r2SCAN gives Ga<sub>4</sub>CuNi<sub>2</sub> (space group I4/mmm) a volume of 13.6 Å³ per atom.
PBEsol gives beta-Ti3Au (space group Pm-3n) a bulk modulus of 153 GPa.